{"formula": "4H-carborundum", "sg": "P6_3mc", "case": "Pt_i center, 4H polytype, charge -1, spin 1/2, about C1 symmetry, nucleus: Si with 4 C at 1.87 to 1.90 Å and 1 Si at 2.54 Å, 2.54 Å from the atom with the most spin", "xc": "HSE06", "remark": "the isotropic part lacks core polarization", "²⁹Si HFC Axx (principal value of smallest magnitude) [MHz]": -31.5, "intermediate-magnitude principal value of the ²⁹Si hyperfine tensor [MHz]": -31.8, "largest-magnitude principal value of the ²⁹Si hyperfine tensor [MHz]": -33.3}